DFT results

Co3NiB2 (110) in Fmm2, d_slab = 3.6 Å by PBE → surface energy 2.35 J/m2
RuIr (11-20) in P-6m2, d_slab = 6.8 Å by PBE (remark: doubtful: it includes the strain energy of another functional's geometry) → surface energy 3.25 J/m2
corundum-type In2O3 (0001), d_slab = 4.9 Å by AM05 (remark: doubtful: it includes the strain energy of another functional's geometry) → surface energy 1.26 J/m2
mäkinenite (NiSe), (11-20)-oriented surface, d_slab = 4.9 Å by PBEsol → surface energy 0.74 J/m2
InGaAsSb in Pmm2, (010) surface, 11.0 Å film by PBE → surface energy 0.40 J/m2
Sr2MgH6 in P-3m1, (10-10) surface, 9.4 Å film by PBEsol → surface energy 0.74 J/m2
GeSiO4 (001) in P-421m, d_slab = 11.2 Å by PBE (remark: doubtful: it includes the strain energy of another functional's geometry) → surface energy 2.26 J/m2
VW3Ge2Si6 (100) in C2/m, d_slab = 11.8 Å by PBE (remark: doubtful: it includes the strain energy of another functional's geometry) → surface energy 2.06 J/m2
rock-salt ScN in Fm-3m, (001) surface, 18.0 Å film by r²SCAN (remark: doubtful: it includes the strain energy of another functional's geometry) → surface energy 1.33 J/m2
TiAl3-type TaGa3 (100), d_slab = 9.5 Å by PET-OMat-S (machine-learned potential) → surface energy 1.42 J/m2
RuCoSi2 (001) in P21, d_slab = 9.1 Å by LDA (remark: doubtful: it includes the strain energy of another functional's geometry) → surface energy 2.19 J/m2
alpha-cristobalite SiO2 (101) in P41212, d_slab = 8.0 Å by r2SCAN+D4 (remark: doubtful: it includes the strain energy of another functional's geometry) → surface energy 1.28 J/m2 [experiment: SiO2 (phase not stated): mean surface energy 0.287 J/m² (surface free energy in vacuo)]
B1 CsCl (001), d_slab = 13.8 Å by SCAN (remark: doubtful: it includes the strain energy of another functional's geometry) → surface energy 0.11 J/m2
WSiC2 (11-20) in P3m1, d_slab = 6.2 Å by PBEsol → surface energy 2.22 J/m2
NaBiS2 in Fdd2, (100) surface, 9.9 Å film by PW91 (remark: doubtful: it includes the strain energy of another functional's geometry) → surface energy 0.49 J/m2
Ruddlesden-Popper Rb2CdCl4 (100), d_slab = 13.0 Å by MACE-MPA-0 (machine-learned potential) → surface energy 0.17 J/m2
CdZnSSe (11-20) in P3m1, d_slab = 8.1 Å by PBEsol → surface energy 0.37 J/m2
CrB-type TaB (001), d_slab = 6.3 Å by PBE (remark: doubtful: it includes the strain energy of another functional's geometry) → surface energy 3.53 J/m2
Y2HfO5 (001) in Cmcm, d_slab = 10.9 Å by PBEsol (remark: doubtful: it includes the strain energy of another functional's geometry) → surface energy 1.36 J/m2
FeB-type MnB (001) in Pnma, d_slab = 4.1 Å by PBEsol (remark: doubtful) → surface energy 3.46 J/m2
AgBiS in Pnma, (010) surface, 4.4 Å film by vdW-DF (remark: doubtful: it includes the strain energy of another functional's geometry) → surface energy 0.32 J/m2
Al5P2As3 (100) in I-4m2, d_slab = 4.0 Å by r2SCAN+rVV10 (remark: doubtful: it includes the strain energy of another functional's geometry) → surface energy 0.85 J/m2
ZrTiN2 (110) in P4/mmm, d_slab = 8.8 Å by PBEsol → surface energy 1.48 J/m2
TiN (001), d_slab = 8.5 Å by AM05 (remark: doubtful: it includes the strain energy of another functional's geometry) → surface energy 1.59 J/m2
anatase TiO2 (110) in I41/amd, d_slab = 6.7 Å by PBEsol → surface energy 1.37 J/m2 [experiment: TiO2 (anatase, I41/amd): mean surface energy 0.74 J/m² (anhydrous surface)]
GaAlN2 (11-20) in P3m1, d_slab = 6.3 Å by PBE → surface energy 1.88 J/m2
ZrTiSi4 (010) in Pmmn, d_slab = 3.6 Å by PBEsol (remark: doubtful: it includes the strain energy of another functional's geometry) → surface energy 1.85 J/m2
Mg2HgZnO4 in Amm2, (010) surface, 15.9 Å film by r2SCAN+rVV10 → surface energy 0.90 J/m2
MnP-type RhGe (001), d_slab = 9.7 Å by PBE → surface energy 1.47 J/m2
SrCa in P4/mmm, (110) surface, 11.5 Å film by r2SCAN+D4 (remark: doubtful: it includes the strain energy of another functional's geometry) → surface energy 0.44 J/m2
Lu2S3 in R-3c, (0001) surface, 12.0 Å film by MACE-MPA-0 (machine-learned potential) → surface energy 0.36 J/m2
β-SrSi2 (100) in I41/amd, d_slab = 8.8 Å by PBEsol → surface energy 0.89 J/m2